Ga$_2$PdPtZr$_2$ (space group No. 187), (11$\bar{2}$0)-oriented surface, 6.7 Å film; r²SCAN+SOC (remark: doubtful: it includes the strain energy of another functional's geometry); surface energy: 1.92 J/m2
AlSr$_2$O$_4$ (space group No. 139), (1 0 0)-oriented surface, 9.4 Å film; SG4 (remark: doubtful: it includes the strain energy of another functional's geometry); surface energy: 1.01 J/m2